First-principles data

DFT-r2SCAN run on Si (elemental silicon), interstitial N, charge -1, C2 symmetry, local vibrational mode: the 2nd highest of 2 finished: ω_harm = 666 1/cm, ω_harm (64-site cell, 1 k-point) = 679 1/cm, harmonic vibrational frequency with the defect's ¹⁴N replaced by ¹⁵N = 662 1/cm
DFT-PBEsol run on hydroxylated (101) face of α-cristobalite SiO2 with 4.9 OH nm⁻² present as single silanols, band of the O-H stretch of OH bonded to Hf and Si (one mode per cell) at the reacting site after the step O-HfCl3* + NH3 → O-HfCl2(NH2)* + HCl (earlier: HfCl4 binds at O-H and loses Cl as HCl), 1.6 nm² cell (remark: such values missed their lab check in r2SCAN+rVV10; the product may have lower forms) finished: harmonic vibrational wavenumber ν̃ = 3515 1/cm